DFT results

r2SCAN+rVV10 gives K2NpPuSe4 (space group P2/m, no. 10) a spin splitting between the valence band edges of 1.75 eV and an energy separation between the spin-up and spin-down conduction band minima of 1.02 eV.
r2SCAN+U gives LaBi3Mn4O12 (space group Pm, no. 6) a spin splitting between the valence band edges of 0.84 eV and an energy separation between the spin-up and spin-down conduction band minima of 2.07 eV.
r2SCAN+rVV10 gives C8H8Br2N4O2Re (space group C2/c, no. 15) a spin splitting between the valence band edges of 0.21 eV and an energy separation between the spin-up and spin-down conduction band minima of 2.86 eV.
r2SCAN meta-GGA predicts that Li4Sc3PuS8 (space group R-3m) has a spin splitting between the valence band edges of 1.43 eV and an energy separation between the spin-up and spin-down conduction band minima of 0.12 eV.
r2SCAN meta-GGA predicts that Li2UPuN4 (space group I-4m2, no. 119) has a spin splitting between the valence band edges of 0.59 eV and an energy separation between the spin-up and spin-down conduction band minima of 0.32 eV.
r2SCAN meta-GGA gives PdPtF6 (space group R-3, no. 148) a spin splitting between the valence band edges of 0.22 eV and an energy separation between the spin-up and spin-down conduction band minima of 0.90 eV.
r2SCAN+U gives K2Sr2NpO6 (space group C2/m, no. 12) a spin splitting between the valence band edges of 0.20 eV and an energy separation between the spin-up and spin-down conduction band minima of 0.12 eV.
r2SCAN meta-GGA predicts that EuAl4S7 (space group Pmn21, no. 31) has a spin splitting between the valence band edges of 2.33 eV and an energy separation between the spin-up and spin-down conduction band minima of 0.23 eV.
r2SCAN+rVV10 gives Tl3CeSb2Se6 (space group C2/m, no. 12) a spin splitting between the valence band edges of 0.71 eV and an energy separation between the spin-up and spin-down conduction band minima of 0.02 eV.
r2SCAN meta-GGA gives EuHfF7 (space group P21, no. 4) a spin splitting between the valence band edges of 1.14 eV and an energy separation between the spin-up and spin-down conduction band minima of 3.74 eV.
r2SCAN+U predicts that In2GaCrO6 (space group R3, no. 146) has a spin splitting between the valence band edges of 1.00 eV and an energy separation between the spin-up and spin-down conduction band minima of 0.09 eV.
r2SCAN+rVV10 predicts that EuCl2·2H2O (space group C2/c, no. 15) has a spin splitting between the valence band edges of 4.45 eV and an energy separation between the spin-up and spin-down conduction band minima of 0.25 eV.